DFT results

| Crystal | Case | Theory | Remark | Optical (vertical) defect level for charge 0 → -1, referenced to the valence band edge of GaN [eV] | Relaxation energy after the vertical transition from charge 0 to -1 [eV] | Optical (vertical) defect level for charge -1 → 0, referenced to the valence band edge of GaN [eV] | Relaxation energy after the vertical transition from charge -1 to 0 [eV] | ΔQ between the relaxed geometries of charge states 0 and -1 [amu^½ Å] |
|---|---|---|---|---|---|---|---|---|
| a Ga vacancy near the interface of SiO2 on GaN(1-100) | 4.3 Å into the GaN from interface 2, at a site bonded to 4 N | HSE06 hybrid DFT | one site in one model; this method missed its lab check | 1.89 | 0.53 | 0.86 | 0.50 | 1.9 |